Within hybrid DFT (HSE06), monoclinic C2H7O8PSr [P2_1/c] is found to have a computed bandgap energy of 6.88 eV.